DFT results

Crystal & Space group & System & Theory & Result \\
\hline
La$_2$Ir$_4$NiGe$_3$ & P-4m2 & indium at the iridium position (site 1 of 3), 1-in-12 replacement & PBEsol & density of states N(E) averaged over approximately E$_F$ ± 0.4 eV 0.712 states/eV per atom \\
TaIrRh & P63/mmc & neutral Ir vacancy, 36-atom cell & PBEsol & density of states N(E) averaged over approximately E$_F$ ± 0.4 eV 0.578 states/eV per atom \\
Sr$_3$Ag$_2$ & R-3 & neutral silver vacancy, 30-site supercell & vdW-DF-C09 & density of states N(E) averaged over approximately E$_F$ ± 0.4 eV 0.695 states/eV per atom \\
InCoTiS$_3$ & P2$_1$/m & - & r2SCAN & density of states N(E) averaged over approximately E$_F$ ± 0.4 eV 0.286 states/eV per atom; electron spin polarization in an energy window around E$_F$ -39.05 %; max. atomic spin moment m$_s$ 1.723 Bohr magnetons \\
TaVSi & Pnma & gallium at the silicon position, 1-in-8 replacement & PBEsol & density of states N(E) averaged over approximately E$_F$ ± 0.4 eV 0.425 states/eV per atom \\
HfZr$_6$In & P4/mmm & neutral interstitial hafnium, 32-site supercell & HISS & density of states N(E) averaged over approximately E$_F$ ± 0.4 eV 0.816 states/eV per atom \\
Sc$_4$CoPd$_2$Zn & R-3m & neutral scandium vacancy (next to 1 Co, 4 Pd, 6 Sc and 3 Zn), 32-site supercell & r2SCAN & density of states N(E) averaged over approximately E$_F$ ± 0.4 eV 0.566 states/eV per atom \\
ZrNbTe4 & P-3m1 & neutral H interstitial, 24-atom cell & TM & density of states N(E) averaged over approximately E$_F$ ± 0.4 eV 0.460 states/eV per atom \\
Pt$_2$NiAgCu$_8$ & P2/m & neutral copper vacancy (site 3 of 5), 24-site supercell & r2SCAN & density of states N(E) averaged over approximately E$_F$ ± 0.4 eV 0.577 states/eV per atom \\
Ca$_2$MgZn$_3$ & P6$_3$/mmc & cadmium at the magnesium position, 1-in-6 replacement & HSE06 & density of states N(E) averaged over approximately E$_F$ ± 0.4 eV 0.432 states/eV per atom \\
MoN & P63/mmc & Hf substituting for Mo (site 1 of 2), 1 in 36 & BEEF-vdW & density of states N(E) averaged over approximately E$_F$ ± 0.4 eV 0.423 states/eV per atom \\
TiNi$_4$Au & F-43m & neutral gold vacancy, 24-site supercell & r2SCAN-L & density of states N(E) averaged over approximately E$_F$ ± 0.4 eV 0.852 states/eV per atom \\
HfNi$_{12}$Al$_3$ & P4/mmm & silver at the nickel position (site 3 of 5), 8.33% Ag doping & r2SCAN & density of states N(E) averaged over approximately E$_F$ ± 0.4 eV 0.554 states/eV per atom; electron spin polarization in an energy window around E$_F$ -31.97 %; M$_{tot}$ per cell 1.597 Bohr magnetons; max. atomic spin moment m$_s$ 0.368 Bohr magnetons \\
BaCaZnIn & F-43m & - & r2SCAN+D3(BJ) & density of states N(E) averaged over approximately E$_F$ ± 0.4 eV 0.689 states/eV per atom \\
VCr$_2$Mn$_3$ & P4/mmm & tungsten at the chromium position, 1-in-8 replacement & HSE06 & density of states N(E) averaged over approximately E$_F$ ± 0.4 eV 0.781 states/eV per atom \\
211 MAX phase Ta$_2$AlC & - & lithium at the tantalum position, 1-in-16 replacement & MS0 & density of states N(E) averaged over approximately E$_F$ ± 0.4 eV 0.290 states/eV per atom \\